First-principles data

With DFT (LDA), we obtain for a free-standing 2D crystal of Te5 Ti1 (space group Cmcm) (thickness 1 layer) a DOS near E$_F$ (about ±0.2 eV) of 0.112 states/eV per atom.
Calculations on the L12 YPd$_3$(111) surface (7.0 Å thick film) with DFT (LDA) yield a DOS near E$_F$ (about ±0.2 eV) of 0.497 states/eV per atom.
With HSEsol+SOC, we obtain for the Au1 Ga1 Zr1(110) surface (space group Pnma) (6.9 Å thick film) a DOS near E$_F$ (about ±0.2 eV) of 0.428 states/eV per atom.
Calculations on a slab cut parallel to the (100) plane of Ge1 Ir1 La1 N1 (film thickness ~10 Å, plane indexed on the ordered lattice, Co replacing the outermost Ir atoms) with DFT-HSE06 (remark: doubtful: the cells may be in different spin or electronic states, so their differences needn't come from the stated change) yield a DOS near E$_F$ (about ±0.2 eV) of 0.199 states/eV per atom, a spin polarisation near the Fermi level of 18.56 % and a highest spin moment of any atom of 1.470 μ_B.
With PBEsol+D3(BJ), we obtain for Ag1 Ba5 (space group P4/mmm) a DOS near E$_F$ (about ±0.2 eV) of 1.422 states/eV per atom.
With r²SCAN+D3(BJ), we obtain for the (110) surface of HfNbIn (space group I4mm) (7.5 Å film) a DOS near E$_F$ (about ±0.2 eV) of 1.278 states/eV per atom.
Calculations on the Co1 Pd3(110) surface (space group P4/mmm) (7.6 Å thick film) with PBEsol+SOC yield a DOS near E$_F$ (about ±0.2 eV) of 1.291 states/eV per atom, a highest spin moment of any atom of 2.136 μ_B and a largest magnitude of the atomic orbital moment μ$_L$ of 0.143 μ_B.
With MS1, we obtain for the tetragonal cerium dicarbide(110) surface (13.1 Å thick film) (remark: doubtful: the average over energy may be far from the value at the Fermi level itself, and can even change the other way) a DOS near E$_F$ (about ±0.2 eV) of 1.537 states/eV per atom.
Calculations on the Al6 Ni1 Rh3(11-20) surface (space group P3m1) (6.2 Å thick film) with DFT-r2SCAN yield a DOS near E$_F$ (about ±0.2 eV) of 0.520 states/eV per atom.
Calculations on Ir1 Ti3 (space group Fm-3m) with r²SCAN+SOC yield a DOS near E$_F$ (about ±0.2 eV) of 1.482 states/eV per atom and a mean carrier speed at the Fermi energy of 3.011 10⁵ m/s.
With DFT-HSE06, we obtain for the (100) surface of Pt4Cu3 (space group I4/mmm) (4.1 Å film) a DOS near E$_F$ (about ±0.2 eV) of 0.622 states/eV per atom.
Calculations on the (100) surface of U2Ni2In (space group P4/mbm) (3.7 Å film) with DFT-r2SCAN yield a DOS near E$_F$ (about ±0.2 eV) of 1.025 states/eV per atom, a spin polarisation near the Fermi level of 47.78 % and a highest spin moment of any atom of 2.405 μ_B.
With DFT-r2SCAN, we obtain for the In4 La1 Pd1(110) surface (space group Cmcm) (13.2 Å thick film) a DOS near E$_F$ (about ±0.2 eV) of 0.408 states/eV per atom.
With DFT-PBEsol, we obtain for Mn1 Ta1 Ti2 (space group P4/mmm) a DOS near E$_F$ (about ±0.2 eV) of 0.985 states/eV per atom, a mean carrier speed at the Fermi energy of 3.290 10⁵ m/s, a G$_{VRH}$ of 40.15 GPa, a Hill-averaged Young's modulus of 111.8 GPa, an elastic modulus C$_{11}$ of 310.4 GPa and an elastic modulus C$_{12}$ of 108.5 GPa.
Calculations on the In2 N1 Sc6(111) surface (space group Fm-3m) (10.3 Å thick film) with DFT-PBEsol yield a DOS near E$_F$ (about ±0.2 eV) of 1.173 states/eV per atom.
Calculations on the (100) surface of Ta2W3Si10 (space group C2/m) (12.5 Å film) with WC yield a DOS near E$_F$ (about ±0.2 eV) of 0.388 states/eV per atom.
With DFT-PBEsol, we obtain for the Ni1 S8 Zr4(100) surface (space group C2/m) (4.2 Å thick film) a DOS near E$_F$ (about ±0.2 eV) of 0.538 states/eV per atom.
Calculations on the As2 Se1 Si1 Y4(100) surface (space group I-4m2) (14.3 Å thick film) with r²SCAN+D3(BJ) yield a DOS near E$_F$ (about ±0.2 eV) of 0.115 states/eV per atom.
Calculations on Mo1 W8 (space group I4/mmm) with rev-vdW-DF2 yield a DOS near E$_F$ (about ±0.2 eV) of 0.479 states/eV per atom.
Calculations on a slab cut parallel to the (10-10) plane of Ge1 Hf6 Sn2 (film thickness ~13 Å, plane indexed on the ordered lattice, Pb replacing the outermost Sn atoms) with HISS yield a DOS near E$_F$ (about ±0.2 eV) of 0.482 states/eV per atom.
Calculations on a slab cut parallel to the (010) plane of Hf1 In2 (around 14 angstroms thick, outermost indium swapped out for aluminum) with DFT-HSE06 yield a DOS near E$_F$ (about ±0.2 eV) of 0.287 states/eV per atom.
With DFT-PBEsol, we obtain for the (110) surface of SrCaAg2 (space group P4/mmm) (5.3 Å film) a DOS near E$_F$ (about ±0.2 eV) of 0.822 states/eV per atom.
Calculations on Ta2 Ti1 (space group I4/mmm) with r²SCAN+SOC yield a DOS near E$_F$ (about ±0.2 eV) of 1.761 states/eV per atom and a mean carrier speed at the Fermi energy of 3.208 10⁵ m/s.
With MGGAC, we obtain for La3RhIn3Sn2 (space group P-62m) a DOS near E$_F$ (about ±0.2 eV) of 0.344 states/eV per atom.